At the LDA level, a neutral Te vacancy (site 1 of 6) in Cd₅Zn₃Se₂Te₆ (space group R3m) (48-atom cell, from the pure elements) (remark: doubtful: it includes the strain energy of another functional's geometry) shows a defect formation energy of 2.75 eV.